| Crystal | Symmetry | Functional | G [GPa] | Young's modulus [GPa] |
|---|---|---|---|---|
| hexagonal Ga3Ni5Ba | P63/mmc, #194 | DFT-r2SCAN | 34 | 93 |
| CaAuC4 | Pmma | DFT-r2SCAN | 62 | 154 |
| monoclinic PuO6S | C2/m, #12 | r2SCAN+rVV10 | 18 | 46 |
| monoclinic In14ZnMnNaAs16 | C2, #5 | DFT-r2SCAN | 26 | 67 |
| cubic ZnCoTaMg | F-43m, #216 | DFT-r2SCAN | 61 | 162 |
| trigonal CuCo2Te | P-3m1, #164 | DFT-r2SCAN | 20 | 51 |
| orthorhombic Zn8Au24Th4Ba11Cs | Cmmm, #65 | DFT-r2SCAN | 16 | 43 |
| ZrZnGa22As24 | P1 | DFT-r2SCAN | 42 | 105 |